Simulation summary

| formula | symmetry | system | theory | remark | result |
|---|---|---|---|---|---|
| a shorted capacitor of wurtzite AlN (0001) between Au(111) electrodes | - | 8 cation planes thick, fcc Au strained to fit the film, abrupt single-domain model | RPBE on r2SCAN+rVV10 geometries | not checked against measurements; the electrode is strained by up to 6.6% | out-of-plane electric field in the film (negative if it opposes the polarization) -6.1 MV/cm |
| Si(100)-(2×1), with one OH and one H on each dimer, and every OH on the same side of the row | - | F atom (bonded to Si of the surface; one of 3 alike) of reacted ClF3 (split into Cl (on Si) and 3 × F (on Si)), coverage 0.85 per nm² | HSE06 ΔSCF on r2SCAN+rVV10 geometries | not checked against measurements; other products may be lower | core-level F 1s binding-energy shift (relative to F bonded to Cl in gaseous ClF3, the mean over its unlike such atoms) -3.56 eV |
| amorphous InGaZnO4 with a low mass density of 5.24 g cm⁻³ | - | O atom (bonded to 1 Ga and 3 Zn; 3.36 Å from the defect) at an O vacancy (charge 0; the missing O was bonded to 1 In, 1 Ga and 1 Zn; nearest metals Zn at 1.7 Å, In at 1.7 Å, Ga at 2.8 Å, In at 3.1 Å and Ga at 3.3 Å) | LAK on r2SCAN geometries | such values missed their lab check; a learned potential made the glass | quadrupole coupling C_Q of ¹⁷O 0.91 MHz |
| Si(nPr)Cl3 adsorbed on α-cristobalite SiO2(101) with 4.9 single silanols per nm² | - | molecularly adsorbed at 0.61 per nm² | r2SCAN+rVV10 | this method missed its lab check | adsorption energy (negative if bound) -0.62 eV |
| TiN(111), with a full layer of O in the places of the next N, and H on one O in three | - | surface Ti atom (bonded to 3 O, and to O and N of the adsorbate; 0.8 Å above the adsorbate-free surface's top heavy atom) beside intact adsorbed NO, coverage 1.08 per nm² | r2SCAN+rVV10 | an idealized termination; a bond of the surface opens | shortest bond length Ti-O 1.83 Å; longest bond length Ti-O 1.89 Å; bond length Ti-O (to the adsorbate) 1.86 Å; bond length Ti-N (to the adsorbate) 2.06 Å |
| amorphous Al2O3 bearing 7.2 fluorine atoms per square nanometer | - | N atom (bonded to 2 C and Si, and to Al of the surface) of intact adsorbed SiMe3(NMe2), areal coverage of 0.90 per square nanometer | r2SCAN+rVV10 | one small patch, and a learned potential made the glass; the surface is metastable, as it has a lower form; a bond of the surface opens | shortest bond length N-C 1.50 Å; longest bond length N-C 1.51 Å; bond length N-Si 1.85 Å; bond length N-Al (to the surface) 2.02 Å; height above the adsorbate-free surface's top heavy atom 0.5 Å |
| amorphous HfO2 with 6.7 OH per nm² | - | H2O adsorbed on a full inhibitor layer of acetylacetone (enol) (bound by Hacac + OH* → C5H7O2* + H2O; 3.3 per nm²), 1.19 nm² cell | r2SCAN+rVV10 | this method missed its lab check on layers' densities and losses; one patch of a glass that a learned potential made | molecular adsorption energy (negative if bound) -0.92 eV |
| the gas-phase dissociation ZrCl4(CO) → ZrCl3(CO) + Cl | - | - | PBE0-D3(BJ)//ωB97X-D3(BJ) | not checked against measurements | bond dissociation energy at 0 K 4.32 eV |
| Cl replacing Ni at a (101) twin boundary in NiSi (MnP-type) | - | 0.99 at/nm² of solute | DFT (r2SCAN) | a lower structure may exist | shortest Cl-Ni distance 2.22 Å; Bader charge of the Cl solute -0.59 e; expansion normal to the boundary, relative to the clean one 0.08 Å |
| clean (0001) surface of ruthenium | - | surface Ru atom (bonded to 9 Ru, and to S of the adsorbate; 0.1 Å above the adsorbate-free surface's top heavy atom; one of 3 alike) beside adsorbed atomic S, areal coverage of 0.99 per square nanometer | r2SCAN ΔSCF on r2SCAN+rVV10 geometries | - | core-level Ru 3d5/2 binding energy (from the Fermi level, calibrated to one measured line) 279.73 eV; core-level Ru 3d5/2 binding-energy shift (relative to the substrate's own line) -0.26 eV; initial-state part of the Ru 3d5/2 shift (relative to the substrate's own line) -0.21 eV; final-state (screening) part of the Ru 3d5/2 shift (relative to the substrate's own line) -0.05 eV |
| a 6-atom Ru cluster on bare MgO(100) | - | lowest form found, unreacted with the surface | rev-vdW-DF2 | the same calculation in r2SCAN+rVV10 missed its lab check | binding energy per atom against isolated adatoms (positive if bound) 3.10 eV; energy to detach one atom as an isolated adatom 4.84 eV; energy per atom relative to the bulk metal 2.62 eV; binding energy per atom against free atoms (positive if bound) 4.54 eV; energy to split into adsorbed clusters of 4 and 2 atoms 6.00 eV; energy to split into adsorbed clusters of 3 and 3 atoms 6.59 eV |
| the gas-phase dissociative electron attachment e⁻ + ZrHF → ZrF + H⁻ | - | - | r2SCAN-D4//ωB97X-D3(BJ) | not checked against measurements; a ground state's spin is unsure | thermochemical threshold energy at 0 K 2.40 eV |
| isolated system of one neutral xenon atom and one neutral mercury atom | - | lowest-lying state found, measured from the free-atom dissociation limit | scalar-relativistic r2SCAN | not checked against measurements | interaction energy (0.9 Å apart) 584.4 eV; interaction energy (1 Å apart) 371.8 eV; interaction energy (1.1 Å apart) 239.2 eV; interaction energy (1.2 Å apart) 156.3 eV; interaction energy (1.3 Å apart) 103.9 eV; interaction energy (1.4 Å apart) 70.18 eV |
| Pt(CO)3⁻ + NH3⁺ ion-pair channel of gas-phase Pt(CO)3(NH3) under electron impact | - | - | ωB97M-V//ωB97X-D3(BJ) | not checked against measurements | thermochemical threshold energy at 0 K 9.20 eV |
| reaction C6H6* → cyclo[CCHCHCHCHCH]* + H* on Al-terminated γ-TiAl(110) | - | - | rev-vdW-DF2 | this method missed its lab check | activation barrier from the adsorbed reactant 1.37 eV; energy of the transition state relative to the gas-phase reactant 0.89 eV |
| gas-phase dissociative electron attachment e⁻ + IrCp(CO)(OH2) → Ir(CO)(OH2)⁻ + Cp | - | - | PBE0-D3(BJ)//ωB97X-D3(BJ) | not checked against measurements | thermochemical threshold energy at 0 K 1.94 eV |
| gaseous N-methylmethanimine (MeNCH2) | - | C atom (bonded to 3 H and N), free gas-phase molecule | PBEsol ΔSCF on r2SCAN+rVV10 geometries | - | core-level C 1s binding energy (from the vacuum level, calibrated to one measured line) 291.62 eV; core-level C 1s binding-energy shift (relative to C bonded to 4 H in gaseous CH4) 0.78 eV |
| C2H5* dissociation to C2H4* and H* on the Co/Si-terminated CoSi(100) surface with 15.4 preadsorbed Si atoms per nm² | - | A = 1.17 nm² | harmonic transition-state theory on rev-vdW-DF2 | this method missed its lab check on clean surfaces' barriers; the surface itself rearranges; the layer rearranges into a higher form than its reference, and a lower one may exist | log10 of the forward rate constant in s⁻¹ (200 °C) -3.8; log10 of the forward rate constant in s⁻¹ (300 °C) -0.9; log10 of the forward rate constant in s⁻¹ (400 °C) 1.2; log10 of the backward rate constant in s⁻¹ (300 °C, per site at unit coverages) -2.2 |
| Al<sub>3</sub>Zr (zirconium trialuminide) | I4/mmm | Cl at the Al position, Al 4d site, D0_23 structure | RPBE + defect scattering theory | not checked against measurements | residual resistivity in the dilute limit (averaged over directions) 39.6 μΩ cm per at.% |
| gas-phase dissociative ionization e⁻ + Pt(acac) → Pt⁺ + acac + 2 e⁻ | - | acac: acetylacetonato | PBE0-D3(BJ)//ωB97X-D3(BJ) | not checked against measurements; includes a large, rough spin-orbit shift | thermochemical threshold energy at 0 K 11.84 eV |
| interstitial O2 in amorphous In-Zn-O (In:Zn = 5:1) | - | charge -2, as a peroxide ion, with O bonded to In at 2.26 Å, In at 2.26 Å, In at 2.51 Å, and O bonded to In at 2.13 Å, In at 2.43 Å | DFT (r2SCAN) | a learned potential made the glass; in a larger cell the conduction band may take its electrons | O-O bond length 1.486 Å; highest harmonic wavenumber of the defect's atoms, with the host held 857 cm-1; mean Bader charge of that O -0.72 e |
| the aqueous cleavage of the Si-N bond of Si(NH2)2-NH in the ring Si(NH2)2NH(SiH2NH) (a cluster model of silicon nitride) by F⁻ | - | 3 further explicit waters, etchant at 1 mol/L, associative path | PBE0-D3(BJ)/SMD//B3LYP-D4 | this method missed its lab check; the change with temperature is unreliable; ωB97M-V's Si-N barriers are far below those from measured etch rates | log10 of the Eyring rate per bond in s⁻¹ (80 °C, 1 mol/L of etchant) 2.7 |
| 4H polytype of SiC (P6₃mc) with aluminum substituted for 2.08% of its carbon atoms (1.0×10²¹ dopants per cm³) | - | periodic supercell, dopant charge state q = 0, h site next to 4 Si, undoped r2SCAN cell parameters, site point group 3m, SOC not included | LAK on r2SCAN geometries | not checked against measurements; another form is close in energy, and other methods may prefer it | band velocity relative to the undoped band's (corrected for the array's band folding, valence band, at the level that one hole per dopant would reach) 0.80; spectral weight kept by the unfolded band (valence band, at the level that one hole per dopant would reach) 75 %; share of the band on Al (valence band, at the level that one hole per dopant would reach) 0.6 %; share of the band on the replaced atom before doping (valence band, at the level that one hole per dopant would reach) 1.6 % |
| Mo(110) with 0.9 F/nm² on the terrace | - | etch step *MoOF + *F → MoOF2(g) (the Mo is an adatom, and takes F from the terrace), cell area 1.12 nm² | RPBE//r2SCAN+rVV10 | not checked against measurements; the open-shell product is less sure | reaction energy (to the separated products) 3.40 eV; desorption energy of the gaseous product 3.10 eV |
| F transfer from adsorbed SiFI2 to the Si/Ti-terminated C54-TiSi2(131) surface (unit cell with a < b < c) to give SiI2* and F* | - | - | RPBE//rev-vdW-DF2 | not checked against measurements | reaction energy (each species adsorbed separately) -0.26 eV |
| 4H-SiC | - | F substitutional on C paired with a B substitutional on C (F_C–B_C), 4H polytype, charge +1, spin 1/2, on the quasi-cubic site of C and the quasi-cubic site of C, about C1 symmetry, nucleus: Si with 4 C at 1.87 to 1.89 Å, 2.91 Å from the atom with the most spin | hybrid DFT (HSE06) | this charge is never the stable one | net spin on the atom (in its Voronoi cell) 0.019 electrons; net s spin on the atom (in its PAW sphere) 0.003 electrons; net p spin on the atom (in its PAW sphere) 0.004 electrons; net d spin on the atom (in its PAW sphere) 0.004 electrons |
| Si(CH3)3(OC(CH3)(CHC(CH3)(O)))* → acac* + Si(CH3)3* on Ir(111) | - | acac: acetylacetonate | rev-vdW-DF2 | this method missed its lab check | activation barrier from the adsorbed reactant 1.27 eV; energy of the transition state relative to the gas-phase reactant -0.94 eV |
| interstitial O2 in amorphous In-Zn-O (In:Zn = 1:3) | - | at the edge of a void, where it stays an S = 1 O2 molecule at net charge 0, neither O attached to a metal atom | DFT (r2SCAN) | a learned potential made the glass; not checked against measurements, and a related check on crystals missed; one site in one model; in a larger cell the conduction band may take its electrons | transition level below conduction band (0/-2) 0.10 eV; transition level below conduction band (0/-1) 0.02 eV; transition level below conduction band (-1/-2) 0.17 eV |
| a free-standing (001) film of 6 cation layers cut from monoclinic (P21/c) ZrO2 | - | with 2 × (O replaced by 2 F) on each face per 27 Å² cell | HSE06 on r2SCAN+rVV10 geometries | not checked against measurements; the k-mesh can miss a band edge | electron affinity (from the bulk band edge, mean of both faces) 4.95 eV |
| aqueous cleavage of the Si-O bond of Si(OPO(OH)2)(OSiH3)2-OSiH3 (a cluster model of SiO2) by water | - | microsolvated by 3 additional waters, in pure water, associative channel | LC-ωPBE-D3(BJ)/SMD//B3LYP-D4 | this method missed its lab check | Gibbs energy barrier at 25 °C (largest rise from the reactants or any minimum reached first) 63.7 kJ/mol; log10 of the Eyring rate per bond in s⁻¹ (25 °C, in pure water) 1.6 |
| SiOCN (amorphous, 11 at% H, model formula Si40O40N18C10H14) | - | reaction Si-N + HCl → Si-Cl + H-N of one molecule with one Si-N bond, at one 1.75 Å bond picked for a low product, with the attacked Si bonded to 2 O and 2 N, and the leaving N to 3 Si at angles of 125° and 126° to the bond, before the molecule comes | r2SCAN+rVV10 | the glass is a bond-switching model | Bader charge of the attacked Si 3.18 e; Bader charge of the leaving N -2.29 e |
| an isolated pair of neutral B and Pb atoms | - | lowest electronic state found, spin-unrestricted | scalar-relativistic Hartree-Fock | unlike r2SCAN's | net number of unpaired spins (1.6 Å apart) 3 |